Computed values

When AgGaSe2 in P3m1 (on the lattice of AgInSe2) is calculated with DFT (PBEsol) (remark: doubtful), the mean Fermi velocity ⟨v<sub>F</sub>⟩ is 2.401 10⁵ m/s.

We ran PBE+D2 on MnPd2Cu in Fm-3m (remark: doubtful) and found that its mean Fermi velocity ⟨v<sub>F</sub>⟩ is 6.411 10⁵ m/s.

We ran DFT (PBEsol) on SnSbCl in P3m1 and found that its mean Fermi velocity ⟨v<sub>F</sub>⟩ is 3.204 10⁵ m/s.

When Mg2PdZn in P4/mmm (-2% uniaxial strain along [110]) is calculated with DFT (PBE) (remark: doubtful), the mean Fermi velocity ⟨v<sub>F</sub>⟩ is 9.626 10⁵ m/s and the energy difference ΔE with respect to the unstrained lattice is 2.452 meV per atom.

We ran DFT (PBEsol) on As1 Li1 in P6<sub>3</sub>/mmc, #194 and found that its mean Fermi velocity ⟨v<sub>F</sub>⟩ is 6.138 10⁵ m/s.

We ran revPBE on L11 NiCu and found that its mean Fermi velocity ⟨v<sub>F</sub>⟩ is 3.573 10⁵ m/s and its maximum spin magnetic moment on a single atom is 0.215 μ_B.

When beta1-Ni<sub>3</sub>Si is calculated with DFT (PBEsol), the mean Fermi velocity ⟨v<sub>F</sub>⟩ is 1.661 10⁵ m/s.

We ran DFT (LDA) on Ge2 Pb1 Si1 in P3m1, #156 (-1.5% (0001) biaxial strain) (remark: doubtful) and found that its mean Fermi velocity ⟨v<sub>F</sub>⟩ is 5.106 10⁵ m/s.

We ran DFT (PBEsol) on Al1 In1 N1 Sb1 in P3m1, #156 (remark: doubtful) and found that its mean Fermi velocity ⟨v<sub>F</sub>⟩ is 4.647 10⁵ m/s.

When Hf1 N1 in P6<sub>3</sub>/mmc, #194 is calculated with DFT (r2SCAN) (remark: doubtful), the mean Fermi velocity ⟨v<sub>F</sub>⟩ is 5.164 10⁵ m/s.

When cubic ReO3 in Pm-3m (+2% uniaxial strain along [001]) is calculated with DFT (PBEsol), the mean Fermi velocity ⟨v<sub>F</sub>⟩ is 8.446 10⁵ m/s, the energy difference ΔE with respect to the unstrained lattice is 9.689 meV per atom and the uniaxial normal stress (compression negative) is 11.71 GPa.

When Ga3 Y1 in Pm-3m, #221 is calculated with rSCAN (remark: doubtful), the mean Fermi velocity ⟨v<sub>F</sub>⟩ is 6.902 10⁵ m/s.